Within r²SCAN, In2PSb (P3m1, #156) (P3m1 atomic arrangement with 38% mixed pairs) is found to have an E_f of -0.24 eV/atom.

Within LDA, Pb2ScTaO6 (P4/mmm, #123) is found to have an E_f of -2.78 eV/atom.

Ga4TeSeS2 (P3m1, #156) was studied in PET-OMat-S+D3(BJ) (machine-learned potential), where its E_f equals -0.53 eV/atom.

Mg3Zn2S5 (Immm, #71) was studied in GGA-PBEsol, where its E_f equals -1.10 eV/atom.

Within GGA-PBEsol, Mn3AgN (P-4m2, #115) is found to have an E_f of -0.17 eV/atom.

L12 MnPd3 was studied in r²SCAN, where its E_f equals -0.37 eV/atom.

SnSi3C2Ge2 (P3m1, #156) was studied in GGA-PBEsol (remark: doubtful: it includes the strain energy of another functional's geometry), where its E_f equals 0.20 eV/atom.

HgGaSe2 (I-42m, #121) was studied in LDA (remark: doubtful: it includes the strain energy of another functional's geometry), where its E_f equals -0.26 eV/atom.

Within PBE+D3(BJ), Hf2S3Se (P3m1) is found to have an E_f of -1.60 eV/atom.

Ca2TiPtO6 (C2/m) was studied in GGA-PBE (remark: doubtful: it includes the strain energy of another functional's geometry), where its E_f equals -2.30 eV/atom.

Ga2Te5 (I4/m) was studied in GGA-PBE, where its E_f equals -0.25 eV/atom.

Ti4CN3 (Cmmm, #65) was studied in PET-MAD-S 1.6 (machine-learned potential), where its E_f equals -1.79 eV/atom.